Task: estimate the HSEsol result for Ti6ZnGa (Pm-3).
Answer: calculated energy gap 0.00 eV

Q: What does HSE06 give for NdOF (neodymium oxide fluoride) (P4/nmm)?
A: The calculated energy gap is 3.69 eV.